Computed values

When the (001) ordered SnTe₀.₅Se₀.₅ surface (Pmc2₁) is calculated with r2SCAN+rVV10, the surface formation energy is 0.3 J/m2. We ran r2SCAN on TiSi₂P₂SeS (Pnma) and found that its magnetization M is 0.0 Bohr magnetons per atom. When Y₃Al₄Si₅ (R3̄m) is calculated with r2SCAN, the ρ is 3.41 g/cm3, the E_compound − E_competing phases is 27 meV/atom, the cohesive energy is 4.65 eV per atom and the DOS(EF) is 0.19 per eV per atom. We ran r2SCAN on ilmenite AgSbO3 (R-3) and found that its ρ is 6.69 g/cm3 and its E_compound − E_competing phases is 23 meV/atom. We ran r2SCAN on Ir₆Pt₂B₈IBr₂ (P1̄) and found that its ρ is 8.60 g/cm3, its E_compound − E_competing phases is 56 meV/atom, its cohesive energy is 5.90 eV per atom and its DOS(EF) is 0.10 per eV per atom. When Sr14Cu13As14 (P-6) (no spin) is calculated with r2SCAN, the ΔHf is -1.0 eV per atom. We ran r2SCAN on a H interstitial in BeWN₂ (R3m) (remark: may include the filling of a band) and found that its binding energy of a single interstitial H atom is -2.78 eV. When CuVS₃ (C222₁) is calculated with r2SCAN, the bulk modulus is 15 GPa.